First-principles data

DFT-r2SCAN run on SnCd₃O [Pm3̄m, cubic] finished: ΔH_f = -0.20 eV atom⁻¹
DFT-HSE06 run on Cd₃Sn₂Se₃Te₂ [R3̄m, rhombohedral] (remark: doubtful: it includes the strain energy of another functional's geometry) finished: ΔH_f = -0.43 eV atom⁻¹
r2SCAN+D4 run on C10H10F6IN2P [C2/m] finished: ΔH_f = -0.73 eV atom⁻¹
AM05 run on Ti₆Ge₂Pt [P6̄2m, hexagonal] (remark: doubtful: it includes the strain energy of another functional's geometry) finished: ΔH_f = -0.64 eV atom⁻¹
TM run on Zr₈C₄N [P4̄m2, tetragonal] (remark: doubtful: it includes the strain energy of another functional's geometry) finished: ΔH_f = -0.91 eV atom⁻¹
DFT-HSE06 run on YLuZr6Cu4 [I4mm] finished: ΔH_f = -0.09 eV atom⁻¹
DFT-r2SCAN run on Nb₂TaBa₄LiO₁₂ [I4/mmm, tetragonal] finished: ΔH_f = -3.19 eV atom⁻¹
PET-OMat-S (machine-learned potential) run on TaMo₃C₂N₂ [R3̄m, rhombohedral] finished: ΔH_f = -0.20 eV atom⁻¹